| compound | space group | case | theory | result |
|---|---|---|---|---|
| monoclinic Cr3Se4 | C2/m | spins ferromagnetic | HSE06 | calculated electronic band gap 0.00 eV |
| orthorhombic ordered Zr0.5Ti0.5Si | Pmmn | - | PBE | density of states within about 0.2 eV of the Fermi energy 0.404 states/eV per atom |